Calculated properties

compound & space group & system & method & remark & result \\
\hline
Y$_8$Al & #139 & (110) face, 22.1 Å thick & r2SCAN meta-GGA & - & mean distance to the nearest neighbour 3.376 Å; distance between the film's outermost nuclei 19.98 Å; shortest distance between two atoms 3.290 Å \\
ZrTiN & Pmn21 & (100) surface, 4.7 Å film & r2SCAN meta-GGA & - & mean distance to the nearest neighbour 2.021 Å; distance between the film's outermost nuclei 3.096 Å; shortest distance between two atoms 1.925 Å \\
Y$_2$C & - & (001)-cut slab, thickness ≈ 8 Å, Lu substituted for the outermost Y & DFT (PBEsol) & - & mean distance to the nearest neighbour 2.357 Å; height between the outermost atoms 5.025 Å; distance from a replaced site to the nearest atom of the rest of the film 2.325 Å \\
NaSbS$_2$ & - & (001)-cut slab, thickness ≈ 11 Å, Ag substituted for the outermost Na & DFT (PBEsol) & - & mean distance to the nearest neighbour 2.516 Å; height between the outermost atoms 8.727 Å; distance from a replaced site to the nearest atom of the rest of the film 2.468 Å \\
BaPt$_2$In & #166 & (11$\bar{2}$0) face, 4.6 Å thick & r2SCAN meta-GGA & - & mean distance to the nearest neighbour 2.753 Å; distance between the film's outermost nuclei 2.698 Å; shortest distance between two atoms 2.607 Å \\
ScVAu$_4$ & #123 & (101) face, 12.8 Å thick & r2SCAN meta-GGA & - & mean distance to the nearest neighbour 2.780 Å; distance between the film's outermost nuclei 11.79 Å; shortest distance between two atoms 2.705 Å \\
Ti$_4$Ag$_3$ & #139 & (110) face, 6.1 Å thick & r2SCAN meta-GGA & - & mean distance to the nearest neighbour 2.784 Å; distance between the film's outermost nuclei 4.139 Å; shortest distance between two atoms 2.725 Å \\
MgYAu$_4$Zn$_2$ & - & (11$\bar{2}$0)-cut slab, thickness ≈ 9 Å, Ag substituted for the outermost Au & DFT (PBEsol) & - & mean distance to the nearest neighbour 2.700 Å; height between the outermost atoms 7.022 Å; distance from a replaced site to the nearest atom of the rest of the film 2.667 Å \\
Sc$_5$Pd$_4$Zn & #123 & (110) face, 9.2 Å thick & r2SCAN meta-GGA & - & mean distance to the nearest neighbour 2.750 Å; distance between the film's outermost nuclei 7.144 Å; shortest distance between two atoms 2.670 Å \\
TiNi8 & I4/mmm & (100) surface, 7.4 Å film & r2SCAN meta-GGA & - & mean distance to the nearest neighbour 2.429 Å; distance between the film's outermost nuclei 6.130 Å; shortest distance between two atoms 2.396 Å \\
Cu7GaAl4 & P-1 & (001) surface, 12.6 Å film & r2SCAN meta-GGA & - & mean distance to the nearest neighbour 2.543 Å; distance between the film's outermost nuclei 10.90 Å; shortest distance between two atoms 2.487 Å \\
Mg4ZnGa & P4/mmm & (110) surface, 11.5 Å film & r2SCAN meta-GGA & - & mean distance to the nearest neighbour 2.842 Å; distance between the film's outermost nuclei 9.292 Å; shortest distance between two atoms 2.788 Å \\
Mg$_6$PtAg$_2$ & #164 & (10$\bar{1}$0) face, 12.2 Å thick & r2SCAN meta-GGA & - & mean distance to the nearest neighbour 2.721 Å; distance between the film's outermost nuclei 11.59 Å; shortest distance between two atoms 2.623 Å \\
Zr$_5$FePt$_2$ & #55 & (100) face, 10.7 Å thick & r2SCAN meta-GGA & - & mean distance to the nearest neighbour 2.524 Å; distance between the film's outermost nuclei 9.567 Å; shortest distance between two atoms 2.235 Å \\
FeCoNi$_4$ & #25 & (110) face, 6.0 Å thick & r2SCAN meta-GGA & - & mean distance to the nearest neighbour 2.431 Å; distance between the film's outermost nuclei 4.090 Å; shortest distance between two atoms 2.410 Å \\
SrBi$_2$O$_6$ & #162 & (11$\bar{2}$0) face, 5.6 Å thick & r2SCAN meta-GGA & - & mean distance to the nearest neighbour 2.085 Å; distance between the film's outermost nuclei 4.768 Å; shortest distance between two atoms 1.955 Å \\
Bi3AsSe2 & C2/c & (010) surface, 13.8 Å film & r2SCAN meta-GGA & - & mean distance to the nearest neighbour 2.793 Å; distance between the film's outermost nuclei 12.25 Å; shortest distance between two atoms 2.732 Å \\
Zr2FeIn & P4/mmm & (110) surface, 4.4 Å film & DFT (PBEsol) & - & mean distance to the nearest neighbour 2.606 Å; distance between the film's outermost nuclei 2.223 Å; shortest distance between two atoms 2.433 Å \\
ordered In$_{0.5}$Al$_{0.5}$Se & #15 & (001) face, 22.1 Å thick & HSE06 hybrid DFT & - & mean distance to the nearest neighbour 2.534 Å; distance between the film's outermost nuclei 21.07 Å; shortest distance between two atoms 2.270 Å \\
LaYPdCu & F-43m & (110) surface, 5.0 Å film & r2SCAN meta-GGA & - & mean distance to the nearest neighbour 2.790 Å; distance between the film's outermost nuclei 3.007 Å; shortest distance between two atoms 2.772 Å \\
Ca$_2$Zn$_3$ & #127 & (100) face, 7.0 Å thick & r2SCAN meta-GGA & - & mean distance to the nearest neighbour 2.780 Å; distance between the film's outermost nuclei 5.854 Å; shortest distance between two atoms 2.602 Å \\
FePt$_4$Pd & #123 & (110) face, 5.8 Å thick & DFT (PBEsol) & - & mean distance to the nearest neighbour 2.642 Å; distance between the film's outermost nuclei 3.979 Å; shortest distance between two atoms 2.558 Å \\
BaFeSi$_3$ & - & (100)-cut slab, about 8 Å thick, orientation given in the ordered crystal's axes, with cobalt in place of the outermost iron & DFT (PBEsol) & - & mean distance to the nearest neighbour 2.464 Å; height between the outermost atoms 6.884 Å; distance from a replaced site to the nearest atom of the rest of the film 2.252 Å \\
Ag$_2$Cu$_7$ & #139 & (001) face, 15.2 Å thick & r2SCAN meta-GGA & - & mean distance to the nearest neighbour 2.524 Å; distance between the film's outermost nuclei 12.90 Å; shortest distance between two atoms 2.470 Å \\
Ag$_2$Cr$_2$TiSe$_6$ & #162 & (10$\bar{1}$0) face, 5.4 Å thick & r2SCAN meta-GGA & - & mean distance to the nearest neighbour 2.448 Å; distance between the film's outermost nuclei 3.870 Å; shortest distance between two atoms 2.353 Å \\
full-Heusler TiCo$_2$Sn & - & (110) face, 8.5 Å thick & DFT (PBEsol) & - & mean distance to the nearest neighbour 2.445 Å; distance between the film's outermost nuclei 6.865 Å; shortest distance between two atoms 2.353 Å \\
tetragonal CePdAl$_3$ & - & (100) face, 8.5 Å thick & r2SCAN meta-GGA & - & mean distance to the nearest neighbour 2.609 Å; distance between the film's outermost nuclei 6.709 Å; shortest distance between two atoms 2.404 Å \\
Zn5SSe3Te & R3m & (11-20) surface, 4.0 Å film & HSE06 hybrid DFT & - & mean distance to the nearest neighbour 2.367 Å; distance between the film's outermost nuclei 2.908 Å; shortest distance between two atoms 2.258 Å \\
KBa$_2$BiO$_5$ & #71 & (100) face, 8.6 Å thick & HSE06 hybrid DFT & - & mean distance to the nearest neighbour 2.271 Å; distance between the film's outermost nuclei 6.869 Å; shortest distance between two atoms 2.070 Å \\
AgCo$_2$NiF$_8$ & #65 & (100) face, 9.9 Å thick & r2SCAN meta-GGA & not the ground state & mean distance to the nearest neighbour 1.971 Å; distance between the film's outermost nuclei 9.213 Å; shortest distance between two atoms 1.878 Å \\
Ti$_2$NbC & #12 & (100) face, 9.9 Å thick & r2SCAN meta-GGA & - & mean distance to the nearest neighbour 2.235 Å; distance between the film's outermost nuclei 8.375 Å; shortest distance between two atoms 2.078 Å \\
TiV$_6$Mo$_5$ & - & (010)-cut slab, slab thickness ca. 13 Å, Miller indices {110} in the underlying cubic lattice, W substitution at the outermost V positions & DFT (PBEsol) & - & mean distance to the nearest neighbour 2.621 Å; height between the outermost atoms 10.84 Å; distance from a replaced site to the nearest atom of the rest of the film 2.629 Å \\